Computed values

[r2SCAN meta-GGA] AuAg2Cu2In7 in P2: shortest Au nearest-neighbour distance = 2.822 Å, largest Au–ligand distance in the first coordination shell = 3.645 Å
[DFT-LDA] AlB5N6 in P-62m, -4.5% uniaxial strain along [1-100]: calculated band-gap energy = 3.57 eV
[DFT (PBE)] WMo2S4TeSe, sheet, +1.5% biaxial strain in its plane (remark: doubtful): IP = 5.12 eV
[DFT-LDA] rhombohedral LiBiO3 in R-3, No. 148: calculated band-gap energy = 1.10 eV; vs experiment: LiBiO3 (Pccn): optical gap = 1.8 eV (diffuse reflectance)
[DFT (PBEsol)] cubic TiSiO4 in F-43m, No. 216: conduction-band effective mass = 3.73 m_0
[DFT (PBEsol)] cubic KTaO3 in Pm-3m, No. 221: max. Γ phonon freq. (computed cell) = 919.5 1/cm
[DFT-LDA] monoclinic ordered In0.75Al0.25As in Cm, No. 8: volume = 25.9 Å^3/atom
[GFN1-xTB (tight binding)] W4S7Se in Pm, +1% uniaxial strain along [010]: directional harmonic mean hole mass ⟨1/mh*⟩⁻¹ = 0.660 m_0, strain energy = 1.010 meV atom⁻¹, longitudinal stress in uniaxial tension (+) or compression (−) = 1.842 GPa
[SCAN] tetragonal Pt2Ag2AlAs in P4mm, No. 99: calculated band-gap energy = 0.00 eV
[DFT-LDA] tetragonal CaPd2As2 in I4/mmm, No. 139, -4.5% biaxial strain in the (001) plane (remark: without LO-TO splitting): highest Γ-point phonon frequency = 258 1/cm
[DFT (PBE)] tetragonal ordered Mn3In0.5Ga0.5C in P4/mmm, No. 123, +1.5% biaxial strain in the (001) plane: electronic DOS in a window of about ±0.2 eV centered on the Fermi energy = 0.895 states/eV per atom, spin polarization ratio near the Fermi energy = -35.49 %, largest single-site spin moment (m_max) = 2.439 Bohr magnetons, strain energy = 6.961 meV atom⁻¹, average in-plane stress (tensile positive) = 5.394 GPa
[r2SCAN meta-GGA] CdScInO4 in R3m, +3% uniaxial strain along [0001], other dimensions held: directional harmonic mean hole mass ⟨1/mh*⟩⁻¹ = 2.265 m_0
[DFT (PBEsol)] monoclinic Ag2CuSn in C2/m, No. 12, at 0.5 GPa: electronic DOS in a window of about ±0.2 eV centered on the Fermi energy = 0.265 states/eV per atom, average vF = 9.753 10⁵ m/s
[DFT (PBE)] orthorhombic ordered Ta0.5Nb0.5Ni3 in Pmm2, No. 25, +1.5% biaxial strain in the (100) plane: electronic DOS in a window of about ±0.2 eV centered on the Fermi energy = 0.665 states/eV per atom, strain energy = 6.400 meV atom⁻¹, average in-plane stress (tensile positive) = 5.471 GPa
[rev-vdW-DF2] tetragonal CdSnTe2 in P4mm, No. 99: formation enthalpy = -0.05 eV atom⁻¹
[MACE-MPA-0 (machine-learned potential)] hexagonal Lu2Si3O9 in P6_3/mcm, No. 193: lowest optical-branch frequency at the BZ center (negative for an imaginary mode) = 55.95 1/cm